HfPtS2Te2 (Pm), P_S defect (next to 1 Hf and 2 Pt), substituted fraction x = 1/8 by PET-OMat-S (machine-learned potential) (remark: doubtful: it includes the strain energy of another functional's geometry) -> ΔE_sub 0.93 eV
ordered NiSe0.5Te0.5 (P4mm), atomically thin sheet, 2 ML by LDA -> density of states within about 0.2 eV of the Fermi energy 0.991 states/eV per atom
Al2PAs (Pm) by rSCAN -> computed largest spacing between adjacent energy levels near the Fermi level 1.692 eV, computed occupied-unoccupied gap 1.692 eV
ordered Hf0.5Ti0.5Se2 (110) surface (I41/amd), 6.2 Å thick film by PBEsol -> E_vac − E_VBM 6.01 eV